Simulation summary

When the Ga_Ti-V_O associate in rutile titanium(IV) oxide (P4₂/mnm, no. 136) (charge 0, spin 1/2, about C1 symmetry, nucleus: Ti with 6 O at 1.84 to 2.06 Å, 2.82 Å from the atom with the most spin) is calculated with r²SCAN on HSE06 geometries (remark: not checked against measurements; the defect's images may have set the spin's place), the CQ(⁴⁷Ti) is 21.5 MHz.
When the point defect Mo_Ti in tetragonal strontium titanium trioxide (I4/mcm, no. 140) (charge 0, spin 1, about C4h symmetry, nucleus: Ti with 6 O at 1.93 to 2.00 Å, 3.93 Å from the atom with the most spin, mean of 4 alike) is calculated with hybrid DFT (HSE06) (remark: not checked against measurements; some of the distortion may be the host's own), the CQ(⁴⁷Ti) is 5.32 MHz and the quadrupolar asymmetry parameter ηQ is 0.22.
We ran PBEsol on HSE06 geometries on the Sr_Hf-Ti_Hf associate in monoclinic hafnium(IV) oxide (P2₁/c, no. 14) (charge -1, spin 1/2, about C1 symmetry, nucleus: Ti with 6 O at 1.84 to 2.17 Å, part of the defect, 2.85 Å from the atom with the most spin) (remark: not checked against measurements; this charge is never the stable one) and found that its CQ(⁴⁷Ti) is -22.4 MHz.